Calculated properties

Q: What does PBEsol+SOC give for TiFe3Al2 [P4/mmm] (-3.6% biaxial strain in the (001) plane)?
A: The net magnetization is 0.20 μB per atom.

Q: What does HSE06 hybrid DFT give for RhCoNi2Al4 [Amm2]?
A: The net magnetization is 0.17 μB per atom.

Task: estimate the DFT (PBEsol) result for Y<sub>2</sub>MnNi<sub>4</sub>As<sub>3</sub> [P-4m2] (keeping the Y<sub>2</sub>MnNi<sub>4</sub>P<sub>3</sub> lattice).
Answer: net magnetization 0.31 μB per atom

Task: estimate the WC result for Rb<sub>2</sub>VBr<sub>5</sub> [I4mm] (uniaxial strain ∥ [001]: -1.6%).
Answer: net magnetization 0.25 μB per atom

Q: What does r2SCAN meta-GGA give for CaV<sub>2</sub>In<sub>4</sub> [I4/mmm] (keeping the CaTi<sub>2</sub>In<sub>4</sub> lattice)?
A: The net magnetization is 0.67 μB per atom.

Q: What does HSE12s give for Ni3In [P63/mmc] (at 16 GPa)?
A: The net magnetization is 0.51 μB per atom.

Q: What does r2SCAN+rVV10 give for CoNiCl6 [R3m]?
A: The net magnetization is 0.12 μB per atom.

Q: What does AM05 give for Fe<sub>3</sub>NiSi<sub>4</sub> [R3] (P = 7.5 GPa)?
A: The net magnetization is 0.24 μB per atom.